Simulation summary

Formula & Space group & System & Theory & Result \\
\hline
Cu₁₇In₂ & #166 & Pd at the Cu position (14-fold site), 1/34 substitution & r2SCAN & unit-cell edge length a 8.313 Å; c lattice constant 12.39 Å; average bond length at the dopant site (14 nearest neighbors) 2.724 Å; relative change in volume per atom 0.511 % \\
2H-WSe₂ & - & Ni at the W position, 1/18 substitution & r2SCAN+D3(BJ) & unit-cell edge length a 3.306 Å; c lattice constant 13.02 Å; average bond length at the dopant site (6 nearest neighbors) 2.510 Å; relative change in volume per atom 0.158 % \\